DFT results

compound	space group	system	method	mixing enthalpy [meV per atom]	symmetric Margules parameter W [eV per shared site]	crystal density [g/cm3]	departure of the cell volume from Vegard's law (positive if larger) [%]
Ir0.492Ag0.508	Fm-3m	random alloy	DFT (r2SCAN)	366.9	1.468	15.86	-0.5